DFT results

Al2 Ga1 N4 Sc1 (space group P-42m, no. 111) | PET-OMAD-S+D3(BJ) (machine-learned potential) (remark: without LO-TO splitting) | highest optical phonon frequency at Γ 708 cm⁻¹
hafnium diselenide, two-dimensional crystal | DFT (PBEsol) (remark: without LO-TO splitting) | highest optical phonon frequency at Γ 227 cm⁻¹